Calculations on Ruᵢ in 4H-SiC (P6₃mc) (total magnetic moment 0 μB for q = +2 and 1 μB for q = +1) with r2SCAN meta-GGA (remark: this method missed its lab check) yield a transition level above valence band (+2/+1) of 1.68 eV and a transition level below conduction band (+2/+1) of 0.92 eV. Calculations on platinum atom replacing sulfur in a free-standing 1T-HfS₂ monolayer with HSE06 hybrid DFT (remark: the same atoms are lower as another defect; no stable state was found at the charge between them; an unsure charge correction; such values missed their lab check) yield a transition level above valence band (+2/0) of 0.19 eV, a transition level below conduction band (+2/0) of 1.99 eV and a transition level relative to the vacuum level (+2/0) of -6.87 eV. Calculations on the (Te_Si + Au_Si) complex in Si (ground-state structure at each charge state q) with DD-r2SCAN (remark: the spin is unsure) yield a transition level above valence band (+1/0) of 0.44 eV, a pressure coefficient of the transition level's height above the valence band (+1/0) of 2 meV/GPa and a pressure coefficient of the transition level's depth below the conduction band (+1/0) of -19 meV/GPa. Calculations on Pt on Ga's site in zinc-blende GaSb (F-43m) with DD-RSH-CAM (remark: an unsure finite-size correction; spin-orbit coupling matters here, and is left out; less sure for a partly filled d or f shell) yield a transition level above valence band (0/-1) of 0.34 eV and a transition level below conduction band (0/-1) of 0.67 eV. Calculations on B on Ge's site next to a vacancy of Ge in diamond-cubic Ge (Fd-3m) (net spin 1 μB at charge -2 and 0 μB at charge -3) with HISS (remark: the pair isn't bound at some charges; this method missed its lab check) yield a transition level above valence band (-2/-3) of 0.83 eV and a transition level below conduction band (-2/-3) of 0.24 eV. With HSE06 hybrid DFT, we obtain for Siᵢ in ordered Ga₀.₇₅Al₀.₂₅P (P4̄3m) (atomically ordered alloy) (remark: a lower state may be missing; the guest may have taken a host atom's site; a charge may not be stable; this method missed its lab check) a transition level above valence band (0/-2) of 2.01 eV and a transition level below conduction band (0/-2) of 0.28 eV. With HSE06 hybrid DFT, we obtain for K on Zn's site in ZnTe (F-43m) (remark: not converged with the cell's size; spin-orbit coupling matters here, and is left out; a charge may not be stable; not checked against measurements) a transition level above valence band (+1/0) of 0.35 eV and a transition level below conduction band (+1/0) of 1.97 eV. Calculations on C on O's site in bixbyite In2O3 (Ia-3) (net spin 0 μB at charge +6 and 1 μB at charge +5) with DD-r2SCAN (remark: it has rearranged away from the named sites; one charge is never the lowest (negative U); an unsure charge correction) yield a transition level above valence band (+6/+5) of 1.95 eV and a transition level below conduction band (+6/+5) of 1.57 eV.